{"formula": "LaTlSn2", "sg": "P4/mmm", "xc": "r²SCAN+rVV10", "bulk modulus B [GPa]": 59}
{"formula": "AgCuCdSiSe4", "sg": "I-4", "xc": "DFT-r2SCAN", "bulk modulus B [GPa]": 61}
{"formula": "Hf2Mn3Ni", "sg": "P63/mmc", "xc": "DFT-r2SCAN", "bulk modulus B [GPa]": 114}
{"formula": "TiTa2Nb2", "sg": "C2/m", "xc": "DFT-r2SCAN", "bulk modulus B [GPa]": 171}
{"formula": "elpasolite Rb2KInF6", "xc": "DFT-r2SCAN", "bulk modulus B [GPa]": 38}
{"formula": "HfVF6", "sg": "Fm-3m", "xc": "DFT-r2SCAN", "bulk modulus B [GPa]": 85}
{"formula": "Cd2MnTe3", "sg": "Imm2", "xc": "DFT-r2SCAN", "bulk modulus B [GPa]": 40}
{"formula": "Y4C7", "sg": "P2_1/c", "xc": "DFT-r2SCAN", "bulk modulus B [GPa]": 118}
{"formula": "YRhO3", "sg": "Pnma", "xc": "DFT-r2SCAN", "bulk modulus B [GPa]": 206}
{"formula": "AgBiP2S6", "sg": "P-1", "xc": "r²SCAN+rVV10", "bulk modulus B [GPa]": 29}
{"formula": "RhSn", "sg": "P213", "xc": "DFT-PBEsol", "bulk modulus B [GPa]": 167}
{"formula": "Nd(C4H10O4)Cl3·6H2O", "sg": "P-1", "xc": "r²SCAN+D4", "bulk modulus B [GPa]": 27}